Computed values

Formula & Space group & Case & Method & Electron work function [eV] \\
\hline
Co2Ir & Cm & (100) surface, ending in half a plane of Ir over Co and Ir & r²SCAN & 4.92 \\
(011) La$_{5}$O$_{7}$Se$_{6}$V$_{3}$ surface & Pmmn & OSe-terminated, with La beneath & r²SCAN & 3.96 \\
(110) CoGaV$_{6}$ surface & Pm-3 & terminated by half a plane of CoGa, with 2 V beneath & r²SCAN & 4.34 \\
(110) AuCa$_{5}$Pd$_{2}$ surface & I4/mcm & terminated by half a plane of Pd, with 2 Ca beneath & r²SCAN & 2.91 \\